DFT results

At the GGA-PBEsol level, Se substituting for S (5-fold site) in SnGe3S2Te2 (Pm) (1 in 8) shows a ΔE$_{sub}$ of 0.04 eV. According to vdW-DF-cx, Zr incorporated on the Nb sublattice (next to 2 Al, 6 Mo and 6 Nb) in AlMo$_{5}$Nb$_{6}$ (C2/m, monoclinic) (substituted fraction x = 1/12) has an electronic DOS in a window of about ±0.4 eV centered on the Fermi energy of 0.685 states/eV per atom.